Calculated properties

crystal & case & functional & remark & BE(W 4f7/2) from the Fermi level after calibration against a single measured line [eV] \\
\hline
monoclinic HfO2(010) between W(110) electrodes & mean line of the regular W atoms inside the electrode in a stack & PBEsol ΔSCF on r2SCAN geometries & one small model of the interface & 31.09 \\